First-principles data

Pb$_{3}$S$_{2}$Te in Cmmm, orthorhombic; r2SCAN+rVV10; average volume per atom: 29.1 Å3/atom
SrAl$_{2}$SnO$_{6}$ in R32, rhombohedral; MACE-MPA-0+D3(BJ) (machine-learned potential); average volume per atom: 10.6 Å3/atom
LISe in P$\bar{4}$m2, tetragonal; LDA; average volume per atom: 24.9 Å3/atom
Nb$_{2}$CN in R$\bar{3}$m, rhombohedral, (0001) plane strained biaxially by +3.6%; SevenNet-l3i5 (machine-learned potential); average volume per atom: 11.6 Å3/atom